Ta2RuNiSn2 (space group I-42d), (110) surface, 4.3 Å film by DFT (r2SCAN) -> avg. NN distance r$_{NN}$ 2.470 Å, vertical distance between the film's topmost and bottommost nuclei 2.701 Å, smallest interatomic separation 2.363 Å